Computed values

When cubic Lu-Pd-Zn-Al compound LuPdZnAl (F4̄3m) is calculated with PBE, the calculated energy band gap is 0.0 eV.

When trigonal ordered Sn₀.₂₅Si₀.₇₅ (P3m1) (+1.2% uniaxial strain along [1-100]) is calculated with mBJ+SOC, the calculated energy band gap is 0.4 eV.

We ran PBE0@PBE on trigonal GeIn₃SbSe₇ (P3m1) and found that its calculated energy band gap is 1.1 eV.

When a 2D sheet of VHfS₃Se (on the lattice of HfSnS3Se) is calculated with LDA, the calculated energy band gap is 0.0 eV.

We ran LDA on orthorhombic Ga₃N₂As (Imm2) and found that its calculated energy band gap is 0.0 eV.

When Li2NbAsO6 (R3) (+3% uniaxial strain along [0001]) is calculated with HSE06@PBE, the calculated energy band gap is 4.8 eV.

We ran PBEsol on tetragonal BaCoS₂ (barium cobalt sulfide) (P4/nmm) and found that its calculated energy band gap is 0.0 eV.

When monoclinic magnesium metasilicate (C2/m) (+0.75% uniaxial strain along [010]) is calculated with HSE06@PBE, the calculated energy band gap is 6.2 eV. Measurements on unstrained MgSiO3 (enstatite, Pbca) find a band gap of 8.8 eV (300 K, normal-incidence specular reflectance).

When rhombohedral MoAsF (R3m) (+0.75% uniaxial strain along [1-100]) is calculated with r²SCAN, the calculated energy band gap is 1.3 eV.

When CuInClBr (Amm2) is calculated with rev-vdW-DF2, the calculated energy band gap is 0.0 eV.

We ran LDA on MoV3O8 (Cm) (at 12 GPa) and found that its calculated energy band gap is 0.0 eV.

When tetragonal Cd₆ZnS₇ (cadmium zinc sulfide) (I4̄m2) (-2% biaxial strain in the (110) plane) is calculated with PBE, the calculated energy band gap is 1.5 eV.

When In2BAlN4 (Cm) is calculated with SCAN, the calculated energy band gap is 0.9 eV.

We ran r²SCAN0 on monoclinic tungsten trioxide (P2₁/c) and found that its calculated energy band gap is 3.8 eV. Measurements on WO3 (phase not stated) find a band gap of 2.8 eV (indirect, approximate).

We ran r²SCAN on orthorhombic ordered Ta₀.₅Nb₀.₅O₂ (Cmmm) (at 12 GPa) and found that its calculated energy band gap is 0.0 eV.

We ran WC on Li3OCl (Pm-3m) and found that its calculated energy band gap is 4.8 eV.

We ran r²SCAN on trigonal Cd₆SSe₂Te₃ (P3m1) (on the lattice of Hg6SSe2Te3) and found that its calculated energy band gap is 0.5 eV.

When tetragonal Cs₃BrI₂ (I4/mmm) (-1.5% biaxial strain in the (001) plane) is calculated with PBEsol, the calculated energy band gap is 3.9 eV.

We ran rVV10 on orthorhombic LiF₂ (lithium fluoride) (Cmce) and found that its calculated energy band gap is 0.0 eV.

We ran mBJ on cubic SnS₂O₆ (Pa3̄) and found that its calculated energy band gap is 3.9 eV.

We ran HSE06@PBE on MoWO6 (P4mm) (+3% uniaxial strain along [100]) and found that its calculated energy band gap is 1.8 eV.

When monoclinic ordered Ba₀.₅Ca₀.₅Al₄ (C2/m) is calculated with PBE, the calculated energy band gap is 0.0 eV.

When bixbyite indium oxide (Ia3̄) is calculated with HSEsol, the calculated energy band gap is 2.5 eV. As measured, it has an optical gap of 3.75 eV (undoped).

We ran HSE06@PBE on a sheet of Sb2Te3 (+4% uniaxial strain in its plane, at right angles to a shortest lattice vector, other dimensions held) and found that its calculated energy band gap is 1.1 eV.